According to r2SCAN+rVV10, the reaction Al-O + HF → Al-F + H-O of one molecule with one Al-O bond in Al₂O₃ (amorphous) (pre-reactive complex, one site selected for low E_TS: d(Al–O) = 1.88 Å, CN(attacked Al) = 5 O, CN(leaving O) = 3 Al, angles to the bond 94° and 131°) (remark: a learned potential made the glass; other bonds change too) has an attacked-Al Bader charge of 2.51 e, a Bader charge q(O) of the leaving atom of -1.63 e, an atoms-in-molecules (AIM) net charge of the molecule's fluorine of -0.83 e and a Bader charge of the transferred hydrogen of 0.72 e.

At the r2SCAN+rVV10 level, the reaction Al-N + H2O → Al-OH + H-N of one molecule with one Al-N bond in amorphous AlN (at one 1.86 Å bond picked for a low product, with the attacked Al bonded to 4 N, and the leaving N to 4 Al at angles of 94°, 101° and 139° to the bond, before the molecule comes) (remark: a learned potential made the glass) shows an attacked-Al Bader charge of 2.39 e and a Bader charge q(N) of the leaving atom of -2.36 e.

At the r2SCAN+rVV10 level, the reaction Al-O + NH3 → Al-NH2 + H-O of one molecule with one Al-O bond in HfAl₂O₅ (amorphous) (at one 1.83 Å bond picked for a low transition state and for a low product, with the attacked Al bonded to 4 O, and the leaving O to 2 Al and 1 Hf at angles of 109° and 132° to the bond, at the transition state) (remark: a learned potential made the glass; other bonds change too) shows an attacked-Al Bader charge of 2.47 e, a Bader charge q(O) of the leaving atom of -1.43 e, an atoms-in-molecules (AIM) net charge of the molecule's nitrogen of -1.62 e and a Bader charge of the transferred hydrogen of 0.56 e.